Computed values

At the r2SCAN+rVV10 level, monoclinic MnP2S6 (C2, monoclinic) shows a first moment of the normalized manganese partial phonon density of states of 220 cm-1, a first moment of the normalized phosphorus partial phonon density of states of 408 cm-1 and a first moment of the normalized sulfur partial phonon density of states of 246 cm-1. At the r²SCAN level, trigonal CaPdAsO6 (P312, trigonal) shows an average phonon frequency of 384 cm-1, a Debye temp. (from avg. phonon frequency) of 736 K, a widest phononic band gap of 102 cm-1, a zero-point energy (ZPE) of 71.4 meV/atom and a constant-volume specific heat (Cv, 298 K) of 0.522 J/g·K. According to r2SCAN+U, monoclinic Sr2MnHfO6 (C2/m, monoclinic) has a first moment of the normalized strontium partial phonon density of states of 130 cm-1, a first moment of the normalized manganese partial phonon density of states of 351 cm-1, a first moment of the normalized hafnium partial phonon density of states of 172 cm-1 and a first moment of the normalized oxygen partial phonon density of states of 412 cm-1. At the r²SCAN level, tetragonal calcium lanthanum sulfide (I-42d, tetragonal) shows a first moment of the normalized calcium partial phonon density of states of 157 cm-1, a first moment of the normalized lanthanum partial phonon density of states of 111 cm-1 and a first moment of the normalized sulfur partial phonon density of states of 210 cm-1. At the r²SCAN level, tetragonal LiHgPS4 (I-4, tetragonal) shows a first moment of the normalized lithium partial phonon density of states of 319 cm-1, a first moment of the normalized mercury partial phonon density of states of 53 cm-1, a first moment of the normalized phosphorus partial phonon density of states of 403 cm-1 and a first moment of the normalized sulfur partial phonon density of states of 241 cm-1. At the r2SCAN+U level, orthorhombic MnCr2TeO8 (Cmmm, orthorhombic) shows a first moment of the normalized manganese partial phonon density of states of 335 cm-1, a first moment of the normalized chromium partial phonon density of states of 319 cm-1, a first moment of the normalized tellurium partial phonon density of states of 258 cm-1 and a first moment of the normalized oxygen partial phonon density of states of 490 cm-1. According to r²SCAN, rhombohedral CaTi4(AsO4)6 (R-3, rhombohedral) has a first moment of the normalized calcium partial phonon density of states of 168 cm-1, a first moment of the normalized titanium partial phonon density of states of 322 cm-1, a first moment of the normalized arsenic partial phonon density of states of 332 cm-1 and a first moment of the normalized oxygen partial phonon density of states of 460 cm-1. At the r2SCAN+rVV10 level, ε-InSe (P-6m2) shows a first moment of the normalized indium partial phonon density of states of 119 cm-1 and a first moment of the normalized selenium partial phonon density of states of 144 cm-1. At the r²SCAN level, ZnInCrSe4 (Imma) shows a first moment of the normalized zinc partial phonon density of states of 133 cm-1, a first moment of the normalized indium partial phonon density of states of 118 cm-1, a first moment of the normalized chromium partial phonon density of states of 212 cm-1 and a first moment of the normalized selenium partial phonon density of states of 153 cm-1. According to r2SCAN+U, AlCrW2O8 (P2/c) has a first moment of the normalized aluminum partial phonon density of states of 391 cm-1, a first moment of the normalized chromium partial phonon density of states of 319 cm-1, a first moment of the normalized tungsten partial phonon density of states of 182 cm-1 and a first moment of the normalized oxygen partial phonon density of states of 491 cm-1. At the r2SCAN+rVV10 level, monoclinic LaInS3 (P21/m, monoclinic) shows a first moment of the normalized lanthanum partial phonon density of states of 98 cm-1, a first moment of the normalized indium partial phonon density of states of 126 cm-1 and a first moment of the normalized sulfur partial phonon density of states of 219 cm-1. According to r²SCAN, monoclinic Na2Ho2B2TeO10 (P21/c, monoclinic) has a first moment of the normalized sodium partial phonon density of states of 167 cm-1, a first moment of the normalized holmium partial phonon density of states of 145 cm-1, a first moment of the normalized boron partial phonon density of states of 901 cm-1, a first moment of the normalized tellurium partial phonon density of states of 262 cm-1 and a first moment of the normalized oxygen partial phonon density of states of 482 cm-1. At the r²SCAN level, orthorhombic Ba(NH3)(BH4)2 (Pnma, orthorhombic) shows a first moment of the normalized barium partial phonon density of states of 79 cm-1, a first moment of the normalized boron partial phonon density of states of 563 cm-1, a first moment of the normalized nitrogen partial phonon density of states of 488 cm-1 and a first moment of the normalized hydrogen partial phonon density of states of 1392 cm-1. At the r2SCAN+rVV10 level, Lu2CAt2 (P-3m1) shows a first moment of the normalized lutetium partial phonon density of states of 105 cm-1, a first moment of the normalized carbon partial phonon density of states of 373 cm-1 and a first moment of the normalized astatine partial phonon density of states of 78 cm-1. According to r²SCAN, Ag2As2O7 (Fd-3m) has a first moment of the normalized silver partial phonon density of states of 147 cm-1, a first moment of the normalized arsenic partial phonon density of states of 286 cm-1 and a first moment of the normalized oxygen partial phonon density of states of 443 cm-1. At the r²SCAN level, CaRh3B2 (P6/mmm) shows a first moment of the normalized calcium partial phonon density of states of 173 cm-1, a first moment of the normalized rhodium partial phonon density of states of 176 cm-1 and a first moment of the normalized boron partial phonon density of states of 476 cm-1. At the r2SCAN+rVV10 level, orthorhombic SrThBr6 (Pmma, orthorhombic) shows a first moment of the normalized strontium partial phonon density of states of 107 cm-1, a first moment of the normalized thorium partial phonon density of states of 89 cm-1 and a first moment of the normalized bromine partial phonon density of states of 111 cm-1. According to r²SCAN, A-type yttrium(III) oxide has a first moment of the normalized yttrium partial phonon density of states of 193 cm-1 and a first moment of the normalized oxygen partial phonon density of states of 397 cm-1. According to r²SCAN, monoclinic KV5S8 (Cm, monoclinic) has an average phonon frequency of 234 cm-1, a Debye temp. (from avg. phonon frequency) of 448 K, a widest phononic band gap of 0 cm-1, a zero-point energy (ZPE) of 43.5 meV/atom and a constant-volume specific heat (Cv, 298 K) of 0.565 J/g·K. According to r²SCAN, orthorhombic Zr3N2 (Immm, orthorhombic) has a first moment of the normalized zirconium partial phonon density of states of 189 cm-1 and a first moment of the normalized nitrogen partial phonon density of states of 476 cm-1. At the r2SCAN+U level, triclinic CaSc2VO6 (P1, triclinic) shows a first moment of the normalized calcium partial phonon density of states of 234 cm-1, a first moment of the normalized scandium partial phonon density of states of 280 cm-1, a first moment of the normalized vanadium partial phonon density of states of 302 cm-1 and a first moment of the normalized oxygen partial phonon density of states of 420 cm-1. At the r²SCAN level, triclinic Ba2Cu2GaF12 (P-1, triclinic) shows an average phonon frequency of 256 cm-1, a Debye temp. (from avg. phonon frequency) of 491 K, a widest phononic band gap of 30 cm-1, a zero-point energy (ZPE) of 47.6 meV/atom and a constant-volume specific heat (Cv, 298 K) of 0.522 J/g·K. According to r2SCAN+U, orthorhombic CaFe3O5 (Cmcm, orthorhombic) has a first moment of the normalized calcium partial phonon density of states of 231 cm-1, a first moment of the normalized iron partial phonon density of states of 226 cm-1 and a first moment of the normalized oxygen partial phonon density of states of 407 cm-1. At the r²SCAN level, orthorhombic HfAu3 (Pmmn, orthorhombic) shows a first moment of the normalized hafnium partial phonon density of states of 106 cm-1 and a first moment of the normalized gold partial phonon density of states of 92 cm-1. At the r²SCAN level, orthorhombic MnFeP shows an average phonon frequency of 267 cm-1, a Debye temp. (from avg. phonon frequency) of 512 K, a widest phononic band gap of 26 cm-1, a zero-point energy (ZPE) of 49.6 meV/atom and a constant-volume specific heat (Cv, 298 K) of 0.455 J/g·K. According to r²SCAN, trigonal Ag2Sc2TiS6 (P-31m, trigonal) has a first moment of the normalized silver partial phonon density of states of 57 cm-1, a first moment of the normalized scandium partial phonon density of states of 213 cm-1, a first moment of the normalized titanium partial phonon density of states of 182 cm-1 and a first moment of the normalized sulfur partial phonon density of states of 238 cm-1. According to r²SCAN, triclinic BiMgMnO6 (P-1, triclinic) has a first moment of the normalized bismuth partial phonon density of states of 134 cm-1, a first moment of the normalized magnesium partial phonon density of states of 268 cm-1, a first moment of the normalized manganese partial phonon density of states of 318 cm-1 and a first moment of the normalized oxygen partial phonon density of states of 423 cm-1. At the r2SCAN+rVV10 level, monoclinic C7H7NO6Zn (C2/c, monoclinic) shows a first moment of the normalized nitrogen partial phonon density of states of 734 cm-1, a first moment of the normalized hydrogen partial phonon density of states of 1699 cm-1, a first moment of the normalized zinc partial phonon density of states of 159 cm-1, a first moment of the normalized carbon partial phonon density of states of 912 cm-1 and a first moment of the normalized oxygen partial phonon density of states of 468 cm-1. At the r2SCAN+rVV10 level, RbPrS2 (R-3m) shows a first moment of the normalized rubidium partial phonon density of states of 82 cm-1, a first moment of the normalized praseodymium partial phonon density of states of 111 cm-1 and a first moment of the normalized sulfur partial phonon density of states of 206 cm-1. At the r²SCAN level, rhombohedral Mn2AlCr3Se8 (R-3m, rhombohedral) shows a first moment of the normalized manganese partial phonon density of states of 168 cm-1, a first moment of the normalized aluminum partial phonon density of states of 257 cm-1, a first moment of the normalized chromium partial phonon density of states of 224 cm-1 and a first moment of the normalized selenium partial phonon density of states of 155 cm-1. According to r2SCAN+rVV10, monoclinic AlSbSe4 (C2/m, monoclinic) has a first moment of the normalized aluminum partial phonon density of states of 246 cm-1, a first moment of the normalized antimony partial phonon density of states of 138 cm-1 and a first moment of the normalized selenium partial phonon density of states of 138 cm-1. According to r²SCAN, monoclinic Cu2Al2TeSe3 (C2, monoclinic) has a first moment of the normalized copper partial phonon density of states of 116 cm-1, a first moment of the normalized aluminum partial phonon density of states of 300 cm-1, a first moment of the normalized tellurium partial phonon density of states of 123 cm-1 and a first moment of the normalized selenium partial phonon density of states of 157 cm-1.